Simulation summary

intermetallic Sr2CuZn (Amm2) by HISS+SOC -> density of states within about 0.2 eV of the Fermi level 0.567 states/eV per atom, mean Fermi velocity 5.070 10⁵ m/s
In2GeS (R-3m), on the lattice of In2SiS by HSE03 -> density of states within about 0.2 eV of the Fermi level 0.350 states/eV per atom, mean Fermi velocity 9.104 10⁵ m/s
calcium palladium zinc phosphide Ca2PdZnP2 (P-6m2) by r2SCAN -> density of states within about 0.2 eV of the Fermi level 0.392 states/eV per atom, Drude plasma energy (mean over directions) 3.464 eV, Drude plasma energy (in the basal plane) 3.909 eV, Drude plasma energy (along c) 2.329 eV, resistivity times mean free path, ρλ (mean over directions) 22.83 10⁻¹⁶ Ω m², resistivity times mean free path, ρλ (in the basal plane) 19.53 10⁻¹⁶ Ω m²
zinc tin silicide Zn5SnSi (P4/mmm), on the lattice of Pd5SnSi by LDA -> density of states within about 0.2 eV of the Fermi level 0.316 states/eV per atom
CaRhSiN (P4/nmm) by TPSS -> density of states within about 0.2 eV of the Fermi level 0.163 states/eV per atom
molybdenum nitride Mo3N (P-6m2) by rMS-RPBEl -> density of states within about 0.2 eV of the Fermi level 1.125 states/eV per atom, mean Fermi velocity 2.920 10⁵ m/s
ZrInSeS (R3m) by HSE06 -> density of states within about 0.2 eV of the Fermi level 0.413 states/eV per atom, mean Fermi velocity 5.391 10⁵ m/s
tantalum tungsten molybdenum phosphide TaW2MoP4 (P-6m2) by PBEsol+SOC -> density of states within about 0.2 eV of the Fermi level 0.417 states/eV per atom